Formula, Space group, System, Functional, Remark, Result, measured
(11-20) TiSi2C3 surface, "P3m1, no. 156", 6.3 Å thick film, r2SCAN+rVV10, -, ionization potential 4.75 eV, -
Mo5Ta4, "I4/mmm, no. 139", "Zr at the Ta position, 1 in every 12 substituted", PBEsol, -, ΔE_sub 0.52 eV, -
SrAg2SiSSe3, P1, "neutral Se vacancy (site 1 of 3), 32-atom cell, from the pure elements", r2SCAN+D3(BJ), -, energy of formation 2.08 eV, -
neptunium diarsenide (NpAs2), "P4/nmm, no. 129", -, PBEsol, -, cell parameter a 3.908 angstrom; c-axis lattice parameter 7.890 angstrom, "a = 3.962, c = 8.115 Å (ZrSiS type)"
Sr3In7Ga4, P-1, "neutral Sr-on-In antisite (5-fold site), 28-atom cell, from the pure elements", HSE06, doubtful: it includes the strain energy of another functional's geometry, energy of formation 0.50 eV, -
Y8As3PS4, R-3m, -, optPBE-vdW, -, DOS near EF (about ±0.4 eV) 0.332 states/eV per atom, -
Na4TlI5, Immm, "(010) surface, 6.6 Å film", r²SCAN, -, ionization potential 5.98 eV, -
GaCoSc2, -, "(110) slab, thickness ≈ 9 Å, Ru substituted for the outermost Ga", PBEsol, doubtful, maximum local spin moment 0.357 Bohr magnetons, -